Computed values

Task: estimate the LDA result for cubic NbYPb2O6 (Fm-3m, cubic).
Answer: average volume per atom 14.1 Å³/atom